r2SCAN+U+rVV10 gives Rb3Mg2MnCl9 (space group P-3m1, no. 164) a distance between the nearest magnesium and chlorine atoms of 2.49 angstrom, a distance between the nearest manganese and chlorine atoms of 2.52 angstrom and a distance between the nearest rubidium and chlorine atoms of 3.53 angstrom.
r2SCAN meta-GGA gives Ni7IrZn4 (space group P-1, no. 2) a shortest Ni–Ni distance of 2.48 angstrom, a distance between the nearest nickel and zinc atoms of 2.49 angstrom and a distance between the nearest nickel and iridium atoms of 2.52 angstrom.
r2SCAN meta-GGA predicts that Ca5InAl5 (space group P-6m2, no. 187) has a shortest Al–Al distance of 2.69 angstrom, a distance between the nearest calcium and aluminum atoms of 3.05 angstrom and a distance between the nearest calcium and indium atoms of 3.23 angstrom.
r2SCAN+rVV10 gives K6NbAs4 (space group P63mc, no. 186) a distance between the nearest niobium and arsenic atoms of 2.47 angstrom and a distance between the nearest potassium and arsenic atoms of 3.32 angstrom.
r2SCAN meta-GGA predicts that Ba2Pt4In3Sn (space group P-4m2, no. 115) has a distance between the nearest platinum and indium atoms of 2.71 angstrom, a distance between the nearest platinum and tin atoms of 2.73 angstrom and a distance between the nearest barium and platinum atoms of 3.47 angstrom.
r2SCAN+rVV10 predicts that K3LaSb2Te6 (space group C2/m, no. 12) has a distance between the nearest antimony and tellurium atoms of 3.09 angstrom, a distance between the nearest lanthanum and tellurium atoms of 3.22 angstrom and a distance between the nearest potassium and tellurium atoms of 3.44 angstrom.
r2SCAN meta-GGA predicts that Ti6VGa5 (space group P2/m, no. 10) has a distance between the nearest titanium and gallium atoms of 2.73 angstrom and a distance between the nearest titanium and vanadium atoms of 2.76 angstrom.
r2SCAN meta-GGA gives PuCm2O6 (space group P-3m1, no. 164) a distance between the nearest plutonium and oxygen atoms of 2.11 angstrom and a d_NN(Cm–O) of 2.35 angstrom.
r2SCAN+rVV10 predicts that HgOsO4 (space group C2/c, no. 15) has a distance between the nearest osmium and oxygen atoms of 1.71 angstrom and a shortest Hg–Hg distance of 2.71 angstrom.
r2SCAN meta-GGA gives NbPd14Au (space group P4/mmm) a distance between the nearest niobium and palladium atoms of 2.72 angstrom, a shortest Pd–Pd distance of 2.75 angstrom and a distance between the nearest palladium and gold atoms of 2.78 angstrom.
r2SCAN+rVV10 predicts that ordered Na0.5Li0.5SnBr3 (space group R3, no. 146) has a distance between the nearest lithium and bromine atoms of 2.69 angstrom, a distance between the nearest tin and bromine atoms of 2.82 angstrom and a distance between the nearest sodium and bromine atoms of 2.84 angstrom.
r2SCAN meta-GGA predicts that FePd6Bi (space group Fm-3m, no. 225) has a distance between the nearest iron and palladium atoms of 2.82 angstrom and a distance between the nearest palladium and bismuth atoms of 2.82 angstrom.
r2SCAN meta-GGA gives CdGeO3 (space group C2/c) a distance between the nearest germanium and oxygen atoms of 1.72 angstrom and a distance between the nearest cadmium and oxygen atoms of 2.18 angstrom.
r2SCAN meta-GGA predicts that CuF2 (space group Pbcn) has a distance between the nearest copper and fluorine atoms of 1.90 angstrom.
r2SCAN meta-GGA predicts that ZrRhPdZn (space group I-4m2, no. 119) has a distance between the nearest rhodium and zinc atoms of 2.76 angstrom, a distance between the nearest zirconium and palladium atoms of 2.76 angstrom and a distance between the nearest zirconium and rhodium atoms of 2.76 angstrom.
r2SCAN meta-GGA gives KTl2YF6 (space group P21/c, no. 14) a distance between the nearest yttrium and fluorine atoms of 2.18 angstrom, a distance between the nearest potassium and fluorine atoms of 2.61 angstrom and a distance between the nearest thallium and fluorine atoms of 2.72 angstrom.
r2SCAN+rVV10 predicts that RbSb (space group P212121, no. 19) has a shortest Sb–Sb distance of 2.86 angstrom and a distance between the nearest rubidium and antimony atoms of 3.61 angstrom.
r2SCAN+rVV10 gives ZnSn2Bi (space group R3m) a distance between the nearest zinc and tin atoms of 2.79 angstrom and a distance between the nearest tin and bismuth atoms of 3.16 angstrom.
r2SCAN+rVV10 predicts that ordered NbSe1.5S0.5 (space group P-6m2, no. 187) has a distance between the nearest niobium and sulfur atoms of 2.51 angstrom and a distance between the nearest niobium and selenium atoms of 2.60 angstrom.
r2SCAN meta-GGA gives La4PdAu (space group P4/mcc, no. 124) a distance between the nearest lanthanum and palladium atoms of 3.16 angstrom and a distance between the nearest lanthanum and gold atoms of 3.23 angstrom.
r2SCAN meta-GGA gives Sc5Ni4Pd (space group P4/mmm, no. 123) a distance between the nearest scandium and nickel atoms of 2.73 angstrom and a distance between the nearest scandium and palladium atoms of 2.83 angstrom.
r2SCAN meta-GGA predicts that Ti4CSb (space group C2/c, no. 15) has a distance between the nearest titanium and carbon atoms of 2.05 angstrom and a distance between the nearest titanium and antimony atoms of 2.83 angstrom.
r2SCAN+rVV10 predicts that NaTl2YCl6 (space group R-3, no. 148) has a distance between the nearest yttrium and chlorine atoms of 2.62 angstrom, a distance between the nearest sodium and chlorine atoms of 2.71 angstrom and a distance between the nearest thallium and chlorine atoms of 3.17 angstrom.
r2SCAN meta-GGA predicts that Ni4Al11 (space group P-1, no. 2) has a distance between the nearest nickel and aluminum atoms of 2.32 angstrom.